Simulation summary

Formula; System; Method; Remark; Result
α-cristobalite SiO2(101) with 4.9 Q3 silanols (single Si-OH) per nm²; "reaction O-Zr(C5H5)(NMe2)2* + O3 → O-Zr(NMe2)2(C5H5O3)* (oxidant's insertion; following O-H* + ZrCp(NMe2)3 → O-Zr(C5H5)(NMe2)2* + HNMe2; the grafted Zr is bonded to one O of the surface), surface cell area 1.63 nm²"; transition-state theory on RPBE//r2SCAN+rVV10; "not checked against measurements; one determinant describes ozone poorly"; "log10 of the rate in s⁻¹ per unoccupied site for gas-phase reactant at 1 Torr crossing the barrier at 100 °C -5.3; log10 of the rate in s⁻¹ per unoccupied site for gas-phase reactant at 1 Torr crossing the barrier at 200 °C -4.0; log10 of the rate in s⁻¹ per unoccupied site for gas-phase reactant at 1 Torr crossing the barrier at 300 °C -3.1; log10 of the rate in s⁻¹ per unoccupied site for gas-phase reactant at 1 Torr crossing the barrier at 400 °C -2.4"
clean Si(001)-2x1 with its in-plane lattice constant changed by −1.5%; reaction AsH3(g) → AsH2* + H* (dissociative adsorption) at the two atoms of one dimer (bare Si and bare Si), surface cell area 2.29 nm²; transition-state theory on HSE06-D3(BJ)//r2SCAN+rVV10; r2SCAN+rVV10 missed its lab check on barriers; "log10 of the rate in s⁻¹ per unoccupied site for gas-phase reactant at 1 Torr crossing the barrier at 1000 °C 4.5; log10(k/s⁻¹) from the adsorbed state at 400 °C 7.9; log10(k/s⁻¹) from the adsorbed state at 600 °C 9.0; log10(k/s⁻¹) from the adsorbed state at 800 °C 9.7; log10(k/s⁻¹) from the adsorbed state at 1000 °C 10.2"
H-terminated Si(001)-(2×1); "reaction Si3H8(g) + H* → SiH3* + Si2H6(g) (exchange with a surface group; the molecule's Si atom gives one of its own H atoms to the leaving group, and takes the surface's) at a surface Ge atom next to Si, surface cell area 2.36 nm²"; transition-state theory on ωB97M-V//r2SCAN+rVV10 with a CCSD(T) cluster correction; not checked against measurements; "log10 of the rate in s⁻¹ per unoccupied site for gas-phase reactant at 1 Torr crossing the barrier at 400 °C -9.4; log10 of the rate in s⁻¹ per unoccupied site for gas-phase reactant at 1 Torr crossing the barrier at 600 °C -7.0; log10 of the rate in s⁻¹ per unoccupied site for gas-phase reactant at 1 Torr crossing the barrier at 800 °C -5.4; log10 of the rate in s⁻¹ per unoccupied site for gas-phase reactant at 1 Torr crossing the barrier at 1000 °C -4.3; log10(k/s⁻¹) from the adsorbed state at 400 °C -1.5; log10(k/s⁻¹) from the adsorbed state at 600 °C 1.7"